Crystal, Symmetry, Case, Method, Result
IrCo4Ni3, P3m1, -, r2SCAN+rVV10, mean atomic volume 11.2 Å^3/atom
Cd2SnSiAs4, Aem2, -, DFT-r2SCAN, ΔE vs. I-4 order 23.24 meV atom⁻¹
GaAl4N2P3, I-4m2, +0.5% [001] uniaxial strain, PET-OMAD-S (machine-learned potential), mean atomic volume 15.7 Å^3/atom
ordered Zr0.8Ti0.2N, C2/m, -, LDA+U, N(E) within ~0.2 eV of EF 0.371 states/eV per atom
BaCaY4O8, F-43m, -, DFT-PBEsol, directionally averaged hole effective mass (harmonic mean) 1.759 m_0; shear modulus (VRH average) 39.26 GPa; Young's modulus E in the Hill approximation 105.8 GPa; C11 151.7 GPa; C12 97.90 GPa
SrCa2PbTe4, P2/m, -, DFT-r2SCAN, mean atomic volume 34.6 Å^3/atom
GaB3N4, Imm2, -, r2SCAN+D3(BJ), density ρ 3.148 g cm⁻³; average nearest-neighbor distance 1.501 Å; lattice parameter along the a axis 2.645 Å; length of lattice vector b 13.31 Å; lattice constant c 4.741 Å; mean bond length between the Ga site and its 3 nearest neighbours 1.703 Å
Fe3Co2, I4/mmm, -, r2SCAN+rVV10, net spin moment 2.35 μ_B/atom